Crystal	Case	Method	Remark	Reaction energy of the ligand's uptake [eV]
fluorinated bixbyite In2O3(111) with 3.4 F/nm²	reaction In(CH3)* + F* + Al(CH3)3(g) → In(CH3)2* + AlF(CH3)2(g) at a top In atom (originally bonded to 3 O and 3 F), cell area 1.78 nm²	r2SCAN+rVV10	not checked against measurements; a state may be metastable	1.22